First-principles data

crystal & system & theory & remark & result \\
\hline
diffusion of tantalum along the Σ3 (111)[1$\bar{1}$0] symmetrical tilt grain boundary in face-centered cubic rhodium & - & PBEsol & the same calculation in r2SCAN missed its lab check & Ta_Rh–V_Rh pair migration barrier along [1$\bar{1}$0] 2.02 eV; Ta_Rh–V_Rh pair migration barrier along [11$\bar{2}$] 2.02 eV \\
Ta diffusion along the coincidence interface of Rh(111) with O-terminated α-quartz SiO2(0001) & matched at 13:4 surface cells, rotated by 13.9°, SiO2 strained by -1.5% and -1.5% & r²SCAN & this method missed its lab check; an idealized interface & Ta_Rh–V_Rh pair migration barrier along [$\bar{1}$01] 2.72 eV; Ta_Rh–V_Rh pair migration barrier along [1$\bar{2}$1] 2.72 eV \\